We ran r²SCAN on tungsten at the sigma-3 (110) CSL twist boundary of body-centred cubic Mo (one solute atom per 0.84 nm²) (remark: this method missed its lab check) and found that its segregation energy at the most stable site, relative to a substitutional site in bulk Mo (negative = favorable segregation) is 0.01 eV.